O4Pb2TiZr3 (space group Amm2)
functional: r2SCAN
ΔHf: -2.2 eV/atom

Hg4S3Se (space group R3m)
functional: LDA
remark: doubtful: it includes the strain energy of another functional's geometry
ΔHf: -0.3 eV/atom

CuIrTi (space group Cmcm)
functional: PBEsol
ΔHf: -0.5 eV/atom

AgAl4 (space group R-3m)
functional: HSE06
ΔHf: 0.0 eV/atom